compound	symmetry	theory	result
BaZr(PO4)2	P-3	r2SCAN meta-GGA	electron mass (in the ab plane) 2.9 m_e; electron mass (along c) 8.6 m_e
K₂ZnTiSe₄	#82	r2SCAN+rVV10 shifted to the HSE06 gap	refractive index at 589 nm (across c) 2.66; refractive index at 589 nm (along c) 2.49